Calculated properties

DD-PBE0 on HSE06 geometries run on bixbyite In2O3 (space group No. 206), H–F complex (H_i–F_i), charge +1, spin 1/2, about C1 symmetry, nucleus: In with 5 O at 2.10 to 2.21 Å and 1 F at 2.14 Å, 4.38 Å from the atom with the most spin (remark: the defect's images may have set the spin's place) finished: ¹¹⁵In nuclear quadrupole coupling constant = 237 MHz, integrated spin magnetization in the atom's Voronoi volume = 0.001 electrons